Simulation summary

a-InGaZnO (In:Ga:Zn = 1:4:1), Ga atom (bonded to 4 O at 1.86 to 1.87 Å), defect-free, melt-quenched sample 4 | HSE06 on r²SCAN geometries (remark: such values missed their lab check; a learned potential made the glass) | quadrupole coupling C_Q of ⁷¹Ga: 11.5 MHz
amorphous ternary oxide containing indium and gallium in a mole ratio of 1 to 1, Ga atom (bonded to 5 O; 4.00 Å from the defect) at an O vacancy (charge 0; the missing O was bonded to 1 In and 2 Ga; nearest metals In at 1.3 Å, Ga at 1.6 Å, In at 3.5 Å, Ga at 3.5 Å and Ga at 3.5 Å) | LAK on r²SCAN geometries (remark: such values missed their lab check; a learned potential made the glass; includes a lasting rearrangement of the glass) | quadrupole coupling C_Q of ⁷¹Ga: -15.1 MHz
amorphous ternary oxide containing gallium and zinc in a mole ratio of 5 to 1, Ga atom (neighbours O at 1.89, 1.91, 1.93 and 2.09 Å; H at 1.62 Å; nearest metal Ga at 3.08 Å; 1.62 Å from the defect) at interstitial H (charge -1; as H on metal; nearest metals Ga at 1.6 Å, Ga at 2.3 Å, Ga at 2.8 Å, Ga at 2.9 Å and Zn at 3.0 Å) | r2SCAN (remark: such values missed their lab check; a learned potential made the glass; usually not the lowest form at this charge; the sign means little, as η is near 1) | quadrupole coupling C_Q of ⁷¹Ga: 12.3 MHz | field-gradient asymmetry η: 0.91
a-InGaZnO (In:Ga:Zn = 2:1:1), Ga atom (bonded to 4 O; to 5 O without the defect; 2.50 Å from the defect) at an O vacancy (charge +2; the missing O was bonded to 2 In and 1 Ga; nearest metals In at 2.0 Å, In at 2.3 Å, Ga at 2.5 Å, In at 3.1 Å and In at 3.4 Å) | HSE06 on r²SCAN geometries (remark: such values missed their lab check; a learned potential made the glass; includes a lasting rearrangement of the glass) | quadrupole coupling C_Q of ⁷¹Ga: -16.7 MHz
low-density amorphous InGaZnO4 (5.53 g/cm³), Ga atom (bonded to 4 O; 3.96 Å from the defect) at an O vacancy holding two H (charge 0; as two H on metals; the missing O was bonded to 3 In and 1 Ga; nearest metals Ga at 1.9 Å, In at 2.3 Å, In at 2.4 Å, In at 2.8 Å and Zn at 3.3 Å) | HSE06 on r²SCAN geometries (remark: such values missed their lab check; a learned potential made the glass; includes a lasting rearrangement of the glass) | quadrupole coupling C_Q of ⁷¹Ga: 11.3 MHz
amorphous Ga2O3, Ga atom (bonded to 4 O; 3.29 Å from the defect) at interstitial H (charge -1; as H on metal; nearest metals Ga at 1.6 Å, Ga at 2.8 Å, Ga at 2.9 Å, Ga at 3.0 Å and Ga at 3.2 Å) | HSE06 on r²SCAN geometries (remark: such values missed their lab check; a learned potential made the glass; usually not the lowest form at this charge) | quadrupole coupling C_Q of ⁷¹Ga: 23.1 MHz
a-InGaZnO (In:Ga:Zn = 4:1:1), Ga atom (bonded to 4 O; 3.76 Å from the defect) at an O vacancy holding one H (charge -1; as H on metal; the missing O was bonded to 3 In; nearest metals In at 1.4 Å, In at 2.2 Å, In at 2.6 Å, In at 3.6 Å and Ga at 3.8 Å) | HSE06 on r²SCAN geometries (remark: such values missed their lab check; a learned potential made the glass; metals trap two of the electrons, and in HSE06 such forms are almost never as stable as charge +1; includes a lasting rearrangement of the glass) | quadrupole coupling C_Q of ⁷¹Ga: -10.5 MHz
a-InGaZnO (In:Ga:Zn = 1:2:1), Ga atom (bonded to 4 O; 3.06 Å from the defect) at an O vacancy (charge 0; the missing O was bonded to 2 Ga and 1 Zn; nearest metals Ga at 1.6 Å, Ga at 1.9 Å, Zn at 2.6 Å, Ga at 3.0 Å and Ga at 3.1 Å) | HSE06 on r²SCAN geometries (remark: such values missed their lab check; a learned potential made the glass) | quadrupole coupling C_Q of ⁷¹Ga: 9.1 MHz
amorphous ternary oxide containing indium and gallium in a mole ratio of 2 to 1, Ga atom (bonded to 4 O; 3.09 Å from the defect) at interstitial H (charge +1; as a hydroxyl; nearest metals In at 2.5 Å, In at 2.7 Å, In at 2.7 Å, In at 2.8 Å and In at 2.9 Å) | LAK on r²SCAN geometries (remark: such values missed their lab check; a learned potential made the glass) | quadrupole coupling C_Q of ⁷¹Ga: 15.7 MHz
amorphous In-Ga-Zn oxide (In:Ga:Zn = 1:3:2), Ga atom (bonded to 4 O; 3.91 Å from the defect) at an O vacancy (charge 0; the missing O was bonded to 1 In, 1 Ga and 2 Zn; nearest metals In at 1.5 Å, Zn at 1.8 Å, Ga at 2.0 Å, Zn at 2.5 Å and Ga at 3.6 Å) | r2SCAN (remark: such values missed their lab check; a learned potential made the glass) | quadrupole coupling C_Q of ⁷¹Ga: 8.2 MHz | field-gradient asymmetry η: 0.89
amorphous ternary oxide containing indium and gallium in a mole ratio of 1 to 5, Ga atom (bonded to 4 O at 1.82 to 1.89 Å), defect-free, melt-quenched sample 3 | r2SCAN (remark: such values missed their lab check; a learned potential made the glass) | quadrupole coupling C_Q of ⁷¹Ga: -18.4 MHz | field-gradient asymmetry η: 0.79
a-InGaZnO (In:Ga:Zn = 2:3:1), Ga atom (bonded to 4 O; to 5 O without the defect; 2.37 Å from the defect) at an O vacancy (charge +2; the missing O was bonded to 2 In and 2 Ga; nearest metals Ga at 2.1 Å, In at 2.3 Å, Ga at 2.4 Å, In at 2.7 Å and Ga at 3.3 Å) | LAK on r²SCAN geometries (remark: such values missed their lab check; a learned potential made the glass) | quadrupole coupling C_Q of ⁷¹Ga: -20.2 MHz
amorphous ternary oxide containing gallium and zinc in a mole ratio of 2 to 1, Ga atom (bonded to 4 O at 1.83 to 1.89 Å) (the lower in coupling of 2 such), defect-free, melt-quenched sample 3 | r2SCAN (remark: such values missed their lab check; a learned potential made the glass; the sign means little, as η is near 1) | quadrupole coupling C_Q of ⁷¹Ga: -12.9 MHz | field-gradient asymmetry η: 0.95
amorphous Ga-Zn oxide (Ga:Zn = 1:5), Ga atom (bonded to 4 O; 3.44 Å from the defect) at interstitial H (charge -1; as H on metal; nearest metals Zn at 1.6 Å, Zn at 1.7 Å, Zn at 2.8 Å, Zn at 3.1 Å and Zn at 3.2 Å) | LAK on r²SCAN geometries (remark: such values missed their lab check; a learned potential made the glass; usually not the lowest form at this charge; includes a lasting rearrangement of the glass) | quadrupole coupling C_Q of ⁷¹Ga: -16.9 MHz
amorphous ternary oxide containing indium and gallium in a mole ratio of 1 to 2, Ga atom (neighbours O at 1.84, 1.89 and 1.91 Å; H at 1.52 Å; nearest metal Ga at 2.68 Å; 1.52 Å from the defect) at an O vacancy holding one H (charge -1; as H on metal; the missing O was bonded to 2 In and 2 Ga; nearest metals In at 1.8 Å, Ga at 2.0 Å, In at 2.1 Å, Ga at 2.5 Å and Ga at 3.7 Å) | HSE06 on r²SCAN geometries (remark: such values missed their lab check; a learned potential made the glass; metals trap two of the electrons, and in HSE06 such forms are almost never as stable as charge +1; the sign means little, as η is near 1) | quadrupole coupling C_Q of ⁷¹Ga: 28.4 MHz | field-gradient asymmetry η: 0.93
amorphous ternary oxide containing gallium and zinc in a mole ratio of 1 to 1, Ga atom (bonded to 4 O; 3.79 Å from the defect) at an O vacancy (charge 0; the missing O was bonded to 1 Ga and 2 Zn; nearest metals Ga at 1.5 Å, Zn at 1.6 Å, Zn at 1.8 Å, Zn at 2.9 Å and Zn at 3.8 Å) | r2SCAN (remark: such values missed their lab check; a learned potential made the glass) | quadrupole coupling C_Q of ⁷¹Ga: 15.1 MHz | field-gradient asymmetry η: 0.56